orthorhombic Sb₂Se₃ (Pnma, orthorhombic), point defect Taᵢ; r²SCAN+rVV10 (remark: this charge state isn't settled); QTAIM charge of the Ta atom with the defect in the +5 charge state: 1.84 e; QTAIM charge of the Ta atom with the defect in the -1 charge state: 1.53 e
Ir(111) surface, no adsorbates or surface termination groups, reaction OMe* → O* + CH3* (ligand's decomposition on a metal; following MeOH → OMe* + H), in-plane supercell area 1.02 nm²; r²SCAN+rVV10; TS bond length of the O–C bond that is cleaved: 1.87 angstrom; minimum possible magnitude of the imaginary frequency at the saddle point: 648 cm-1
amorphous indium gallium oxide with an atomic In:Ga ratio of 1:2, Ga atom (bonded to 5 O; 3.35 Å from the defect) at an O vacancy (charge +2; the missing O was bonded to 2 In and 1 Ga; nearest metals In at 2.2 Å, In at 2.3 Å, Ga at 2.8 Å, Ga at 3.3 Å and Ga at 3.5 Å); LAK on r²SCAN geometries (remark: such values missed their lab check; a learned potential made the glass; includes a lasting rearrangement of the glass); gallium-71 quadrupolar coupling C_Q: 23.7 MHz
one H2 molecule on free-standing monolayer h-BN with a triangular 16-atom hole (ten B and six N) whose 12 rim atoms are replaced by O, in its physisorption well on the upper side, the relaxed defect's two sides differing and one being called the upper; r²SCAN+rVV10; height of its centre of mass above the sheet's mid-plane: 2.15 Å; centre-of-mass distance from the centre of the defect measured parallel to the sheet: 3.25 angstrom; molecular-axis tilt from the membrane normal: 41 degrees; charge carried by the molecule according to Bader partitioning: 0.00 e; minimum H(molecule)–O(membrane) separation: 2.79 angstrom; minimum H(molecule)–B(membrane) separation: 3.25 angstrom
bare (110)-oriented Ta, band of the C-H stretch of CH bonded to two C and Ru (5 modes per cell) at the reacting site after the step RuCp2 → Ru(C5H5)* + C5H5*, 1.2 nm² per periodic cell; r²SCAN+rVV10 (remark: such values missed their lab check in r2SCAN+rVV10; the product may have lower forms); mean harmonic wavenumber weighted by IR intensity: 3230 cm-1; Morse-estimated fundamental ν_01: 3105 cm-1; harmonic frequency of the deuterated isotopologue (D replacing H): 2402 cm-1
Ge(100)-(2×1), with one SH and one H on each dimer, and every SH on the same side of the row, band of the Hf-S stretch of S bonded to Ge and Hf (mixed with the Ge-S stretch of S bonded to Ge and Hf; one mode per cell) at the reacting site after the step S-H* + HfCl4 → S-HfCl3* + HCl, 1.3 nm² cell; r²SCAN+rVV10 (remark: the product may have lower forms); ω_harm: 361 cm-1; harmonic frequency of the deuterated isotopologue (D replacing H): 359 cm-1
amorphous indium gallium oxide with an atomic In:Ga ratio of 1:5, Ga atom (bonded to 5 O; 3.52 Å from the defect) at an O vacancy holding one H (charge -1; as H on metal; the missing O was bonded to 1 In and 2 Ga; nearest metals Ga at 1.7 Å, In at 1.8 Å, Ga at 2.2 Å, Ga at 3.2 Å and Ga at 3.3 Å); r²SCAN (remark: not checked against measurements; a learned potential made the glass; metals trap two of the electrons, and in HSE06 such forms are almost never as stable as charge +1; without the cell's charged background, about 0.2 eV higher per unit of positive charge; with the core hole its sign may differ); initial-state Ga 1s core-level binding energy shift relative to the Ga average in the defect-free film: -0.38 eV; initial-state ΔBE(Ga 1s) vs. the same atom without the defect: -0.14 eV
amorphous In-Ga-Zn oxide (In:Ga:Zn = 3:1:1), O atom (bonded to 4 In; 2.62 Å from the defect) at interstitial H (charge +1; as a hydroxyl; nearest metals In at 2.6 Å, Ga at 2.7 Å, In at 2.7 Å, In at 2.9 Å and In at 3.0 Å); HSE06 on r²SCAN geometries (remark: such values missed their lab check; a learned potential made the glass); NQCC C_Q for ¹⁷O: -3.42 MHz
Mg diffusion along the Σ17 (410)[001] symmetric tilt grain boundary in fcc Cu; r²SCAN (remark: this method missed its lab check); Arrhenius activation energy for diffusion along [1-40], including any point-defect formation term: 2.23 eV
the gas-phase reaction TaCl4(NMe2) → TaHCl4 + MeN=CH2; transition-state theory on CCSD(T)//PBE0-D3(BJ) (remark: not checked against measurements; the saddle lies below the separated products); log10 of the first-order rate coefficient at the high-pressure limit, in s⁻¹, at 400 °C: -1.1
monoclinic HfO2 (P21/c), W on Hf's site next to a vacancy of O, on the O site with 3 Hf neighbours at a mean 2.08 Å, net spin 2 μB at charge 0 and 3 μB at charge -1, in a metastable form at charge 0; DD-r²SCAN (remark: the host also self-traps holes; such values missed their lab check); emission linewidth at 0 K for hole capture by the -1 charge state: 0.54 eV
Pt-Al compound PtAl₂ (Fm-3m, cubic), yttrium diffusion by exchange with a vacancy, Al-site substitutional–vacancy pair, vacancy also on the Al site; PBEsol on r²SCAN geometries (remark: the same calculation in r2SCAN missed its lab check; may not be converged with the cell's size); E_a for diffusion at constant c_v: 0.37 eV
H₂O* → OH* + H* on ethylbenzene-precovered Ru(10-15) (1.8 molecules/nm²), 1.69 nm² cell, PhEt: ethylbenzene; harmonic transition-state theory on optB88-vdW//rev-vdW-DF2 (remark: the same calculation in rev-vdW-DF2 missed its lab check on clean surfaces' barriers; any barrier to entering the layer is left out); common logarithm of the reaction probability per surface collision from the gas phase at 300 °C, layer blocking not included: -1.9
the aqueous cleavage of the Si-O bond of Si(OH)2F-OSiH3 (a cluster model of SiO2) by H3PO4, 6 further explicit waters, etchant at 1 mol/L, associative path; ωB97M-V/SMD//B3LYP-D4 (remark: this method missed its lab check); electronic part (gas phase) of the Gibbs activation barrier at 25 °C: -22.6 kJ/mol; ΔΔG‡_solv (continuum model, 25 °C): 9.6 kJ/mol; ZPE contribution to ΔG‡ at 25 °C: 13.6 kJ/mol; ΔH‡_thermal (25 °C, excl. ZPE): -4.5 kJ/mol; −TΔ‡S (25 °C): 66.9 kJ/mol
alpha-Al2O3 (R-3c), Ga on Al's site next to interstitial H, net spin 0 μB at charge +1 and 1 μB at charge 0, in a metastable form at charge +1; r²SCAN (remark: one charge is never the lowest (negative U); one vibration describes it poorly; from an extrapolated curve; such values missed their lab check); dimensionless Huang–Rhys coupling constant S for the defect relaxing in charge state 0 from its charge +1 geometry: 56
Hf₂Si₂O₅N₂ glass, reaction Si-O + HBr → Si-Br + H-O of one molecule with one Si-O bond, single site chosen for a low-energy transition state: bond length 1.61 Å, Si under attack with 3 O and 1 N neighbors, departing O with 2 Si neighbors and a bond angle of 176°; transition-state theory on r²SCAN+rVV10 (remark: not checked against measurements; a learned potential made the glass; other bonds change too; the search is unsure in glasses with a metal; the attacked bond doesn't fully break; no tunnelling or back reaction); log10 of the reaction rate per bond in s⁻¹ at 400 °C, in equilibrium with the gas at 1 bar: -3.6; log10 of the reaction rate per bond in s⁻¹ at 900 °C, in equilibrium with the gas at 1 bar: 0.3
HfSiO₄ (I4₁/amd, tetragonal), point defect Zn_{Hf}, spin state with total moment 1 μB for defect charge -1 and 0 μB for defect charge -2; HISS (remark: one charge is never the lowest (negative U); such values missed their lab check); E(q = -1, R_eq of q = -2) − E(q = -1, R_eq of q = -1): 1.24 eV; dimensionless Huang–Rhys coupling constant S for the defect relaxing in charge state -1 from its charge -2 geometry: 34; effective vibrational quantum ħΩ at charge -1 along the generalized coordinate Q between charge states -1 and -2: 31 meV; E(q = -2, R_eq of q = -1) − E(q = -2, R_eq of q = -2): 1.57 eV; dimensionless Huang–Rhys coupling constant S for the defect relaxing in charge state -2 from its charge -1 geometry: 40; effective vibrational quantum ħΩ at charge -2 along the generalized coordinate Q between charge states -1 and -2: 34 meV
F on O's site in amorphous InGaZnO4 of low density (5.53 g/cm³), at an O site originally bonded to Zn at 1.82 Å, Ga at 1.90 Å, In at 2.21 Å, In at 2.49 Å; DD-PBE0 (remark: a learned potential made the glass; not checked against measurements; one site in one model); Fermi level, counted upwards from the conduction band minimum, at which the ion takes two electrons and parts into a neutral O vacancy and a distant ion (charge +1): -0.16 eV
α-cristobalite SiO₂(101) with 4.9 single Si-OH groups per nm², reaction O-GaEt2* → O-Ga(CH2CH2)* + C2H6 (hydrogen transfer between ligands; following O-H* + GaEt3 → O-GaEt2* + C2H6; the grafted Ga is bonded to one O and one OH of the surface), in-plane supercell area 1.63 nm²; r²SCAN+rVV10; Ga–C distance for the bond formed in the reaction, in the product: 1.97 angstrom
gaseous Pd(CO)4, name: tetracarbonylpalladium; binary-encounter-Bethe (BEB) theory on G0W0 levels//ωB97X-D3(BJ) (remark: not checked against measurements); rate coefficient for ionization by electron impact (Maxwell–Boltzmann distribution, k_BT_e = 2 eV): 5.3e-16 m³/s; rate coefficient for ionization by electron impact (Maxwell–Boltzmann distribution, k_BT_e = 3 eV): 3.6e-15 m³/s; rate coefficient for ionization by electron impact (Maxwell–Boltzmann distribution, k_BT_e = 5 eV): 2.2e-14 m³/s; rate coefficient for ionization by electron impact (Maxwell–Boltzmann distribution, k_BT_e = 10 eV): 1.1e-13 m³/s
zinc-blende InP (F-43m, cubic), Si_{In}-v_{In} pair, charge -1, C1 symmetry, local vibrational mode: the 2nd highest of 7; PBEsol at r²SCAN's lattice; harmonic vibrational frequency (64-site supercell, single k-point): 389 cm-1
Al-Sc compound Al₃Sc (Pm-3m, cubic), potassium impurity atoms dissolved, chemical-potential range limited by precipitation of the pure elements or by vacancies forming spontaneously, without other compounds as competing phases; optB86b-vdW on r²SCAN geometries (remark: the same calculation in r2SCAN missed its lab check); equilibrium E_a for Al-vacancy-assisted diffusion from the ground-state site, Al-rich: 4.35 eV; Sc-rich equilibrium activation enthalpy of diffusion via V_Al, with its most stable site as the zero of energy: 1.58 eV
interstitial H in amorphous In-Hf-Zn oxide (In:Hf:Zn = 3:1:2), mean over sites; r²SCAN (remark: a learned potential made the glass; not checked against measurements; some of its traps are shallow in r2SCAN, and may ionise in a larger cell); reaction energy ΔE for converting the hydride to OH beside two trapped electrons in the -1 charge state: -0.24 eV
AlI₂* + CuCl* → AlClI₂* + Cu* on Al/Cu-terminated η2-CuAl(001) (b < c < a setting); rev-vdW-DF2 (remark: this method puts whole depositions too far uphill); reaction energy with each species adsorbed separately: 0.15 eV
β-Si3N4(0001) with 6.0 Si-H and 6.0 NH per nm², etch step (*N)2(*NH)SiH + H2O(g) → (*N)2SiH(OH)···*NH2 (H2O adding across the Si-N back bond (to *NH)), 1.50 nm² cell; HSE06-D3(BJ)//r²SCAN+rVV10 with a ωB97M-V cluster correction (remark: not checked against measurements); pre-reaction adsorption energy (negative = favorable): -0.37 eV; product energy relative to the separated reactants: 0.56 eV
a-SiBCN (8 at.% H, Si₂₈B₂₄N₅₄C₈H₁₀ supercell), one NO molecule, at one cell's bottleneck, in a ring of 8 Si, 3 B and 11 N atoms, centred 1.95 Å from the nearest atom of the undisturbed glass, closest contact O to H 2.00 Å; rev-vdW-DF2 on r²SCAN+rVV10 geometries (remark: not checked against measurements; the glass is a bond-switching model; the search can miss sites where the gas takes an electron or reacts; for the intact gas, which may also react with the glass; counted from a lower form of the glass); E_TS − E_min for diffusion (TS: highest point of the easiest path through the glass, min: lowest-energy site): 1.30 eV
SnO₂ (P42/mnm) heavily doped with Se to 1.7×10²¹ cm⁻³ (3.12% substitution of O), neutral dopant superlattice, lattice fixed at the undoped r2SCAN value, C_s site, without SOC; TASK on r²SCAN geometries (remark: not checked against measurements; another form is close in energy, and other methods may prefer it); impurity potential seen by electrons 1.90 eV from E_C at a crystal momentum transfer of 0.82 Å⁻¹ (rms matrix element × V_cell): 49 eV Å³
amorphous multicomponent oxide with In, Ga and Zn cations in a mole ratio of 2:1:3, O atom (bonded to 2 In, 1 Ga and 1 Zn; to 1 In, 1 Ga and 1 Zn without the defect; 3.72 Å from the defect) at an O vacancy (charge +2; the missing O was bonded to 1 Ga and 2 Zn; nearest metals Zn at 2.0 Å, Ga at 2.4 Å, Zn at 2.7 Å, Zn at 2.8 Å and Ga at 3.3 Å); r²SCAN (remark: not checked against measurements; a learned potential made the glass; includes a lasting rearrangement of the glass; without the cell's charged background, about 0.2 eV higher per unit of positive charge; with the core hole its sign may differ); initial-state O 1s core-level binding energy shift relative to the O average in the defect-free film: 0.13 eV; initial-state ΔBE(O 1s) vs. the same atom without the defect: 0.12 eV
Si dangling bond (backed by two O and one Si) with As in place of the Si near the interface of SiO2 on Si(001) (model 2), 0.9 Å into the a-SiO₂ from interface 1; r²SCAN (remark: one site in one model; shallow levels aren't counted); stable defect charge state q from VBM to CBM of Si: 0.00 e
α-quartz GeO2 (P3121), N on O's site next to Y on Ge's site, charge 0, spin 1, about C1 symmetry, nucleus: O with 2 Ge at 1.73 to 1.74 Å, 2.78 Å from the atom with the most spin; r²SCAN on HSE06 geometries; ¹⁷O nuclear quadrupole coupling e²Qq/h: -7.42 MHz; integrated spin magnetization in the atom's Voronoi volume: 0.018 electrons
wurtzite ZnS with Ca on 16.7% of the cation sites, stress-free, one quasi-random Zn40Ca8S48 cell, lowest unconstrained path found for polarization reversal in 48 formula units; HSE06 on r²SCAN+rVV10 geometries; theoretical energy gap (at the transition state): 3.24 eV
HfZrO₄ (hafnium zirconium oxide) (Pc, monoclinic), F_{O}-W_{Hf} pair, polar orthorhombic phase, Hf and Zr in alternate (001) planes, charge 0, spin 3/2, on the O site with 2 Hf and 1 Zr at a mean 2.11 Å, about C1 symmetry, nucleus: Zr with 7 O at 2.04 to 2.25 Å, 3.35 Å from the atom with the most spin; DD-PBE0 on HSE06 geometries; integrated spin magnetization in the atom's Voronoi volume: 0.009 electrons